Computed values

ε-Fe5Al8 (at 600 kelvin) was studied in r2SCAN, where its median mean free path Λ of thermal energy carriers equals 1.3 nm, its v_median of heat-carrying phonons equals 2.8 km/s and its median lifetime of the phonons responsible for heat conduction equals 0.58 ps.

Within r2SCAN, Sc2Co21B6 in Fm-3m, no. 225 is found to have a vibrational Helmholtz energy A_vib at 50 K of 50 meV/atom, a vibrational Helmholtz energy A_vib at 100 K of 48 meV/atom, a vibrational Helmholtz energy A_vib at 200 K of 37 meV/atom, a vibrational Helmholtz energy A_vib at 298 K of 18 meV/atom, a vibrational Helmholtz energy A_vib at 600 K of -83 meV/atom and a vibrational Helmholtz energy A_vib at 1000 K of -274 meV/atom.

In2S3 in Cc, no. 9 was studied in r2SCAN, where its lattice dilation term of the bandgap temperature coefficient at room temperature equals 0.01 meV/K, its lattice expansion contribution to the zero-point renormalization of the band gap equals 5 meV and its band gap shift at room temperature due to zero-point and thermal lattice expansion equals 13 meV.

Electrons in PtSnS in Pca21, no. 29 was studied in r2SCAN + SOC (remark: The undoped crystal's own electrons and holes change the coefficient by 10 μV/K or more up to 10¹⁹ per cm³ at 900 K, and the second set's often at heavier doping and lower temperature too. Those values hang on the gap, and on giving electrons and holes the same relaxation time. r2SCAN usually makes a gap too narrow. HSE06 gives these bands a gap of 1.03 eV), where its Seebeck coefficient at 600 K and a carrier concentration of 1e+18 cm⁻³ equals -548 μV K⁻¹, its Seebeck coefficient at 600 K and a carrier concentration of 1e+19 cm⁻³ equals -357 μV K⁻¹, its Seebeck coefficient at 600 K and a carrier concentration of 1e+20 cm⁻³ equals -190 μV K⁻¹ and its Seebeck coefficient at 600 K and a carrier concentration of 1e+21 cm⁻³ equals -86 μV K⁻¹.

Mg2CrV3O8 in R-3 was studied in r2SCAN+U, where its 1D u_rms(Mg) at 298 K equals 0.070 angstrom, its 1D u_rms(Cr) at 298 K equals 0.059 angstrom, its 1D u_rms(V) at 298 K equals 0.062 angstrom and its 1D u_rms(O) at 298 K equals 0.070 angstrom.

Within r2SCAN, ScAs3O9 in Cc, no. 9 (at 600 kelvin) is found to have a median mean free path Λ of thermal energy carriers of 15 nm, a v_median of heat-carrying phonons of 2.3 km/s and a median lifetime of the phonons responsible for heat conduction of 5.3 ps.

TeO3 in Pnna, no. 52 was studied in r2SCAN, where its max. polar LO freq. equals 844 1/cm.

Within r2SCAN+U, trirutile CoTa2O6 (at 300 kelvin) is found to have a phonon thermal conductivity (κph) of 6.2 W/m-K, an isotopically pure lattice thermal conductivity of 6.2 W/m-K, a lattice thermal conductivity including grain-boundary scattering (100 nm grains) of 4.5 W/m-K, a lattice thermal diffusivity of 2.2 mm²/s, a volumetric specific heat at constant volume of 2.75 MJ/(m³ K) and a mode-heat-capacity-weighted average anharmonic linewidth as a percentage of frequency of 3.1.